Computed values

compound & symmetry & theory & mean electron mass [m_e] \\
\hline
orthorhombic K$_{2}$PbF$_{4}$ & Pbam & DFT (r2SCAN) & 0.96 \\
columbite-type manganese tantalate & - & r2SCAN+U & 2.20 \\
triclinic C$_{13}$H$_{11}$NS$_{2}$ & P$\bar{1}$ & r2SCAN+rVV10 & 5.40 \\
Rb5Nb2S4Cl9 & Immm & r2SCAN+rVV10 & 5.40 \\
Rb3KCu2F9 & P-3m1 & DFT (r2SCAN) & 43.00 \\
Na3MgIr2O6 & C2/m & DFT (r2SCAN) & 35.00 \\
orthorhombic CaYGa$_{3}$O$_{7}$ & Cmm2 & DFT (r2SCAN) & 0.42 \\
monoclinic Gd$_{2}$WO$_{6}$ & - & DFT (r2SCAN) & 6.00 \\
NaMn(SO4)2 & C2/m & r2SCAN+U & 14.00 \\
monoclinic Ac$_{2}$MnSnO$_{6}$ & C2/m & r2SCAN+U & 0.39 \\
beta-KSiH3 & Pnma & DFT (r2SCAN) & 0.76 \\
monoclinic Cs$_{3}$LaNp$_{2}$Te$_{6}$ & C2/m & r2SCAN+rVV10 & 0.55 \\